Calculated properties

* orthorhombic InCuSrS3 (space group Cmcm): M05-2X calculated band-gap energy 4.33 eV
* orthorhombic LiFrS (space group Cmcm): r2SCAN+rVV10 calculated band-gap energy 2.30 eV